First-principles data

[mBJ] ZnNi3O4 (space group R-3m), -2% biaxial strain in the (0001) plane: calculated band gap = 3.8 eV
[DFT-PBE] ZnS (zinc sulfide) (space group P3m1, #156), under biaxial strain of -3.6% in the (0001) plane: calculated band gap = 2.0 eV; vs observed: unstrained ZnS (phase not stated): band gap 3.7 eV (0 K)
[DFT-PBE] In₅P₂As₂Sb (space group Imm2, #44): calculated band gap = 0.0 eV
[TPSS] Ga₃InSe₂S₂ (space group P3m1, #156), under biaxial strain of -2.25% in the (0001) plane, other dimensions fixed: calculated band gap = 1.4 eV